Computed values

- Al2PAs [P-4m2], +4.5% biaxial strain in the (001) plane: GGA-PBEsol transverse acoustic velocity v_T in polycrystalline form 3.712 km/s, θ_D^el 434.6 K